DFT results

compound; space group; case; functional; remark; result
monoclinic Ni7Ge3; #12; (100) surface plane; r2SCAN; on (100), next to Ni; "H2O dissociation barrier starting from the gas-phase molecule at the r2SCAN level 0.72 eV; E_a(H2O* dissociation, r2SCAN) 1.21 eV; r2SCAN saddle-point energy for H2O dissociation 0.72 eV"
rhombohedral TaNb2AuC2S; #160; (0001) surface plane; r2SCAN; on the Au side of (0001), next to Au; "H2O dissociation barrier starting from the gas-phase molecule at the r2SCAN level 1.40 eV; E_a(H2O* dissociation, r2SCAN) 1.67 eV; r2SCAN saddle-point energy for H2O dissociation 1.40 eV; E_FS(H2O dissociation, adjacent fragments, r²SCAN) 0.94 eV"
trigonal Hf3Pb2C2; #164; (0001) surface plane; r2SCAN; on (0001), next to Pb; "H2O dissociation barrier starting from the gas-phase molecule at the r2SCAN level 1.72 eV; E_a(H2O* dissociation, r2SCAN) 1.82 eV; r2SCAN saddle-point energy for H2O dissociation 1.72 eV; E_FS(H2O dissociation, adjacent fragments, r²SCAN) 1.38 eV"
rhombohedral Ti3Au2C2; #166; (0001) surface plane; r2SCAN; on (0001), next to Au; "H2O dissociation barrier starting from the gas-phase molecule at the r2SCAN level 1.45 eV; E_a(H2O* dissociation, r2SCAN) 1.70 eV; r2SCAN saddle-point energy for H2O dissociation 1.45 eV"